Computed values

Task: estimate the HSE06 on r²SCAN geometries result for a Ga atom (neighbours O at 1.82, 1.84, 1.97 and 2.02 Å; H at 1.95 Å; nearest metal Zn at 2.89 Å; 1.95 Å from the defect) at interstitial H (charge 0; as H on metal; nearest metals Zn at 1.7 Å, Ga at 2.0 Å, Zn at 3.3 Å, Zn at 3.7 Å and In at 3.7 Å) in underdense amorphous InGaZnO<sub>4</sub> of density 4.75 g/cm³ (remark: a learned potential made the glass; the structure isn't a minimum in HSE06; this method's Ga and In couplings were 30 to 70% too small in two measured radicals; the isotropic part lacks core polarization; this form is never the stable one in HSE06).
Answer: ⁶⁹Ga isotropic hyperfine coupling constant -144 MHz, principal ⁶⁹Ga hyperfine coupling constant of smallest magnitude -131 MHz, intermediate-magnitude ⁶⁹Ga A-tensor principal component -147 MHz and largest-magnitude principal value of the ⁶⁹Ga hyperfine tensor -153 MHz